First-principles data

r2SCAN+rVV10//rev-vdW-DF2 run on the reaction Ti(NH3)Cl* → Ti(HCl)(NH2)* on N/Ti-terminated TiN(100) (remark: the same calculation in rev-vdW-DF2 missed its lab check) finished: Ea from the adsorbed reactant = 1.89 eV
RPBE//r2SCAN+rVV10 run on Si(100)-(2×1) slab fully F-capped at the dimers, one F per dimer atom, etch step (*Ge)2(*SiF)SiF + HF(g) → (*Ge)2SiF2 + *SiHF (HF breaking the Si-Si dimer bond; Ge in place of two of the site's Si neighbours), 1.18 nm^2 surface supercell (remark: not checked against measurements) finished: reactant adsorption energy before reaction (negative means binding) = 0.06 eV, product energy with respect to the separated reactants = -0.91 eV
RPBE run on [1-10] symmetric tilt Σ51(117) GB in face-centred cubic Ag (remark: not checked against measurements; the cut leaves faces that lie above the crystal's plain ones) finished: work of separation into two free surfaces = 1.07 J/m²
scalar-relativistic Hartree-Fock run on single gas-phase pair of neutral Ge and I atoms, lowest electronic state found, unrestricted calculation (remark: unlike r2SCAN's) finished: 2M_S at R = 0.4 Å = 3, 2M_S at R = 0.7 Å = 1
r2SCAN on HSE06 geometries run on Si2N2O (Cmc21), B on Si's site next to a vacancy of N, charge -1, spin 1/2, about C1 symmetry, nucleus: B with 1 O at 1.42 Å and 2 N at 1.50 to 1.54 Å, part of the defect and with the most spin (remark: this charge is never the stable one) finished: ¹¹B quadrupolar coupling constant CQ = 1.72 MHz, net unpaired spin inside the atomic Voronoi polyhedron = 0.290 electrons
PW6B95-D3(BJ)//ωB97X-D3(BJ) run on the gas-phase protolysis SiH2Cl2 + CH3OH → SiH2ClOCH3 + HCl (remark: the same calculation in ωB97M-V missed its lab check on activation energies; part of the path wasn't followed, so the barrier may be higher) finished: ΔH‡ (298 K, singlet path, vs. separated reactants) = 36.8 kJ mol⁻¹
DFT (LDA) run on 5-layer stack of MoS2 in AbA BcB CbC BcB CaC stacking, stacking listed bottom to top, anions in uppercase (remark: not checked against measurements) finished: in-plane lattice parameter a constrained to the monolayer value = 3.120 Å, electrostatic potential jump from the vacuum below to the vacuum above = -166.9 mV, 2D sheet polarization normal to the plane (positive toward the top) = -1.478 pC/m
ωB97M-V/SMD//B3LYP-D4 with 12 explicit outer waters run on Ni(C6H4O2)2(H2O)2²⁻ (aq), octahedral, triplet, ligand bound by 4 phenolic O; ligand, in any protonation state: catecholate finished: total intrinsic atomic orbital (IAO) charge on the outer waters = -0.54 e
LAK on r2SCAN geometries run on amorphous multicomponent oxide with In, Ga and Zn cations in a mole ratio of 1:3:2, Zn atom (bonded to 5 O at 1.93 to 2.38 Å), quenched sample no. 3, free of defects (remark: such values missed their lab check; a learned potential made the glass) finished: ⁶⁷Zn quadrupolar coupling constant C_Q = 17.3 MHz
r2SCAN-D4//ωB97X-D3(BJ) run on the gas-phase dissociative electron attachment e⁻ + SiH3(CH2Ph) → SiH3⁻ + CH2Ph (remark: not checked against measurements) finished: thermochemical threshold at 0 K = 1.57 eV
scalar-relativistic PBE0 run on single gas-phase pair of neutral O and Sr atoms, lowest electronic state found, head-on collision, vs. center-of-mass energy (remark: not checked against measurements) finished: minimum interatomic separation R_min in a collision at 1000 eV = 0.4274 Å, minimum interatomic separation R_min in a collision at 3000 eV = 0.2773 Å
ωB97M-V//ωB97X-D3(BJ) run on the gas-phase dissociation GaCl3(C2H4)⁺ (in loosely held pieces) → GaCl2(C2H4)⁺ + Cl (remark: not checked against measurements; DFT may falsely share the charge between the ion's pieces) finished: D(0 K) = 1.31 eV
r2SCAN ΔSCF on r2SCAN+rVV10 geometries run on pristine am-InGaZnO4 surface, B atom (bonded to 3 F, and to O of the surface) of intact adsorbed BF3, surface coverage 0.86 nm⁻² (remark: not checked against measurements; one small patch, and a learned potential made the glass) finished: B 1s binding energy shift relative to B bonded to 3 F in gas-phase BF3 = -3.06 eV, initial-state contribution to the B 1s core-level shift relative to B bonded to 3 F in gas-phase BF3 = -0.75 eV, final-state component ΔE_final of the B 1s shift from B bonded to 3 F in BF3 gas = -2.31 eV
r2SCAN+rVV10 run on CO2 on α-cristobalite SiO2(101) with 4.9 single silanols per nm², associative (non-dissociative) adsorption at 0.61 nm⁻² finished: shortest O-H···O hydrogen bond length, from surface H to acceptor O = 1.99 Å, largest change in carbon-oxygen bond length on adsorption = 0.002 Å
DFT (r2SCAN) run on Si dangling bond back-bonded to three C atoms near the SiO2/4H-SiC(11-20) interface, 0.8 Å into the 4H-SiC from interface 2, total charge 0, reaction: Si• + H2 → Si-H + H (remark: one path at one site in one model; the H2 is bound to the site; the same calculation in HSE06 missed its lab check) finished: EIS relative to neutral DB + H2(g) = 1.12 eV, transition-state energy relative to the isolated neutral dangling bond and gas-phase H2 = 1.22 eV, final-state energy relative to the isolated neutral dangling bond and gas-phase H2 = 1.17 eV, ΔE(∞), reactants and products each at infinite separation = 0.98 eV
DFT (LDA) run on antiparallel SnSe2 bilayer undergoing an interlayer translation from the AbC AcB to the AbC BaC registry, εxx = εyy = -4%, atomic planes listed from the bottom, A/B/C for anions and a/b/c for cations (remark: not checked against measurements) finished: formation energy of a shear domain wall within the FK model = 0.850 eV/nm, tensile domain-wall energy per unit length in the FK model = 1.457 eV/nm, domain wall (DW) width (tensile type, Frenkel-Kontorova estimate) = 5.72 nm
r2SCAN-D4//ωB97X-D3(BJ) run on gas-phase dissociation SnMe(NMe2)3 → SnMe(NMe2)2 + NMe2 (remark: not checked against measurements) finished: BDE(0 K) = 2.09 eV
DFT (r2SCAN) run on O vacancy in a sandwich of monoclinic HfO2(001) between TaC(001) electrodes, 2.1 Å from the outermost atomic plane of the electrode at interface 1, coordinated by 2 Hf and 1 Ta, 7.5×10¹³ cm⁻² (remark: one site in one model; includes another atom's leaving its site; only its sign was checked against measurements) finished: change in electron barrier height, ΔΦB,n (positive = higher EWF) = -0.02 eV
optB88-vdW//rev-vdW-DF2 run on MoCl5 (P-1) (remark: has imaginary modes; open d shells are described poorly without a U; only collinear orders in a small cell were searched) finished: M_tot per f.u. = 1 μ_B, largest atomic magnetic moment = 0.82 μ_B
PBEsol ΔSCF on r2SCAN+rVV10 geometries run on hydroxylated MgO(111) (13.1 bridging OH/nm²), Hf atom (in Cl3Hf; bonded to 3 Cl, and to 3 O of the surface) of the adsorbed product of the step O-H* + HfCl4 → O-HfCl3* + HCl, surface coverage 1.09 nm⁻² (remark: its lab check passed, but had no case like this; its calibration, in a metal, may not carry over; the product may have lower forms; less sure for a transition metal in a compound) finished: Hf 4f7/2 binding energy (referenced to the vacuum level of the adsorbate-free surface, calibrated to one measured line) = 19.04 eV
DFT-PBEsol run on pseudomorphic Ir overlayer on Zr(0001) (remark: the same calculation in r2SCAN+rVV10 missed its lab check on wetting) finished: ΔE per atom for adding monolayer 1 from unstrained bulk metal (< 0 for wetting) = -0.10 eV, energy per atom to add ML 2, referenced to strain-free bulk metal = 1.84 eV, energy per atom to add ML 3, referenced to strain-free bulk metal = 0.75 eV, surface energy change Δγ at 1 ML, with the film metal referenced to its bulk = -0.18 J/m², Eb per atom at 1 ML vs. free atoms (positive = bound) = 8.48 eV, energy per film atom to move the first monolayer from on top of the substrate to just below its top layer = -0.55 eV
transition-state theory on optB88-vdW//r2SCAN+rVV10 run on a-MoO3 with 4.1 OH/nm² (Mo native oxide model), reaction O-[C6H11]* + MoO2Cl2 → O-MoO2Cl* + [C6H11]Cl at a full inhibitor layer of 3-hexyne (bound by hexyne + H* → C6H11*; 2.7 per nm²), less one molecule per cell,, surface cell area 1.46 nm², p = 10 Pa (remark: not checked against measurements; an unconfirmed saddle; one patch of a glass that a learned potential made; with estimated vibrations) finished: log10 of the net rate per site in s⁻¹ at 250 °C, ignoring competing reactions = -14.0, log10 of the net rate per site in s⁻¹ at 400 °C, ignoring competing reactions = -11.1, log10 of the net rate per site in s⁻¹ at 550 °C, ignoring competing reactions = -9.2
LC-ωPBE-D3(BJ)/SMD//B3LYP-D4 run on the aqueous cleavage of the Ge-O bond of Ge(OH)2F-OGe(OH)3 (a cluster model of GeO2) by OH⁻, 3 further explicit waters, etchant at 1 mol/L, associative path (remark: this method missed its lab check) finished: Gibbs free energy barrier at 25 °C (largest rise from the reactants or any preceding minimum) = 58.2 kJ mol⁻¹, log10 of the per-bond transition state theory rate in s⁻¹ at 25 °C in 1 M etchant = 2.6
harmonic transition-state theory on RPBE//rev-vdW-DF2 run on reaction TiCpCl3* + H* → TiCl3* + CpH* on Si-terminated C49-TiSi2(021) (axes a < c < b) (remark: the surface itself rearranges; only an estimate, as no saddle converged) finished: log10 of the reverse rate constant in s⁻¹ at 300 °C, per site at unit coverages = 3.1
HSE06 on r2SCAN+rVV10 geometries run on planar-constrained hexagonal h-ZnO with 33.3% of the cations replaced by Cd, stress-free, Zn32Cd16O48 SQS supercell, one configuration (remark: this method missed its lab check) finished: theoretical band gap (counting any defect levels) = 1.92 eV
rev-vdW-DF2 run on CH3O* -> HCHO* + H* on γ-TiAl(110) with Al termination finished: C–H distance in the transition state, breaking bond = 1.47 Å, rigid-slab imaginary frequency at the first-order saddle point, given as a positive number = 1133 cm^-1, net charge on the adsorbate at the saddle point (Bader partitioning) = -1.55 e, ZPE correction to the forward barrier = -0.15 eV
scalar-relativistic PBE0 run on an isolated pair of neutral He and Ca atoms, lowest electronic state found, relative to the separate atoms (remark: not checked against measurements) finished: E_int at R = 0.25 Å = 681.0 eV, E_int at R = 0.3 Å = 472.3 eV, E_int at R = 0.35 Å = 334.8 eV, E_int at R = 0.4 Å = 241.9 eV, E_int at R = 0.45 Å = 178.4 eV, E_int at R = 0.5 Å = 134.5 eV
optB88-vdW//PBE0-D3(BJ) run on gas-phase reaction Al(CH3CH(CH2)CH3)2(dmap) → AlH(CH3CH(CH2)CH3)(dmap) + CH3C(CH2)CH3, dmap: 1-dimethylamino-2-propoxide (remark: the same calculation in ωB97M-V missed its lab check) finished: ΔrH(298 K) = 93.6 kJ mol⁻¹
r2SCAN-D4//ωB97X-D3(BJ) run on gaseous TiMe2, name: dimethyltitanium (remark: not checked against measurements) finished: VIE = 6.86 eV, AIE = 6.70 eV, vertical electron affinity (VEA) = 0.41 eV, EA_adiab = 0.45 eV, VDE of the anion = 0.46 eV
ωB97M-V//ωB97X-D3(BJ) run on vapor-phase elimination of atomic Cl from AlCl(OH)2 to give Al(OH)2 (remark: not checked against measurements) finished: BDE(0 K) = 5.18 eV
B2GP-PLYP-D3(BJ)//ωB97X-D3(BJ) run on reaction ZnH(SiH3)(g) + e⁻ → Zn(SiH3)⁺(g) + H(g) + 2e⁻ (remark: not checked against measurements) finished: thermochemical threshold at 0 K = 9.90 eV
DFT-PBEsol run on Ru (P63/mmc), Ir on Ru's site at the prismatic ⟨a⟩ edge dislocation, Burgers vector 1/3⟨11-20⟩, line along [0001], glide plane (1-100), one defect per 8.5 Å of line (remark: the same calculation in r2SCAN missed its lab check in other metals) finished: defect–dislocation binding energy, positive for attraction = 0.05 eV